Calculated properties

Compound  Symmetry  Case  Functional  Electron affinity [eV]
Cu2NiSiO5  C2/m  (001) surface, ending in Cu over 2 O, from the bulk band edges  HSE06  3.2
La5Gd3O12  P1, #1  (001) slab, top layer LaO2, then O and 2 La, from the bulk band edges  HSE06  -0.2
cesium perrhenate (CsReO4)  Pnma, #62  (101) slab, top layer O, then Cs, from the bulk band edges  r2SCAN  2.2
Cd5ZnO6  C2/m, #12  (10-1) slab, top layer O, then Cd5ZnO4, from the bulk band edges  HSE06  4.4
BaGeSiS4  P2_1/m, #11  (110) slab, top layer S, then S and BaGe, from the bulk band edges  HSE06  3.0
pyrite-type GeN2  Pa-3, #205  (110) slab, top layer N, then Ge2N2, from the bulk band edges  HSE06  2.5
BaCu2F8  C2, #5  (20-1) slab, top layer F, then F and Cu, from the bulk band edges  r2SCAN  7.6
BiCuPtS3  P212121  (010) surface, ending in BiCuPtS3 over BiCuPtS3, from the bulk band edges  HSE06  4.4